According to B3PW91, monoclinic Ga2O3 (biaxial ε_∥ = +2%, (001) plane) has a calculated E_g of 4.10 eV. In experiments on unstrained Ga2O3 (β, C2/m), the band gap is 4.8 eV (298 K).
According to GFN1-xTB (tight binding), anti-rutile Ti2N (uniaxial strain ε = -1.5% along [110]) (remark: without LO-TO splitting) has a highest-frequency Γ mode without LO–TO splitting of 386 cm-1.
At the HSE level, ordered Cs0.5K0.5InO in Cm (+3.6% shear, axes [001] and [010]) shows a calculated E_g of 1.24 eV.
At the GGA-PBEsol level, AlPd2Cu in Fm-3m shows an electronic density of states near the Fermi level (within about 0.2 eV) of 0.422 states/eV per atom and an average electron speed at the Fermi level of 7.141 10⁵ m/s.
At the GGA-PBEsol level, HfPd2Mn in I4/mmm (remark: doubtful: differences from other cells or methods may come from unequal k-meshes, smearings or other settings; without LO-TO splitting) shows a highest-frequency Γ mode without LO–TO splitting of 210 cm-1.
At the HSE level, HgSnZn2Te4 in C2/m shows a calculated E_g of 0.00 eV.
At the optPBE-vdW level, PdNi3Si4 in Amm2 (biaxial ε_∥ = +2%, (100) plane) shows an electronic density of states near the Fermi level (within about 0.2 eV) of 0.313 states/eV per atom, an energy relative to the unstrained structure of 5.063 meV atom⁻¹ and an average in-plane stress (tensile positive) of 2.582 GPa.
At the PET-OMat-S (machine-learned potential) level, Sn4As7N in R3 shows an E_form of 0.12 eV atom⁻¹.